First-principles data

formula  system  theory  remark  difference of the Zr 3d binding energy from that of gaseous ZrF4 (the solid's counted from the Fermi level, and the gas's from the vacuum level) [eV]
amorphous ZrO₂ film with TiN(001) top and bottom electrodes  Zr atom (bonded to 7 O at 2.00 to 2.48 Å; 3.0 Å into the amorphous ZrO2 from the electrode's outer plane) in a stack  LAK ΔSCF on r²SCAN geometries  atoms' shifts narrowly missed their lab check; one small model of the interface; the stack has a lower, rebuilt form; a final state screened by an electron from the metal, up to 1 eV under the poorly screened one; the oxide's binding energies are probably too high  -8.63